{"formula": "VCu3", "sg": "P63/mmc", "xc": "DFT-r2SCAN", "remark": "not the ground state", "transverse wave speed c_T in a polycrystalline solid [km s⁻¹]": 2.478, "θ_D from the mean sound velocity [K]": 357.7}
{"formula": "Ru₂CoNi₂Al₃", "sg": "R3m", "case": "uniaxial strain ε = +3% along [11̄00]", "xc": "DFT-r2SCAN", "net magnetization [μB/atom]": 0.37}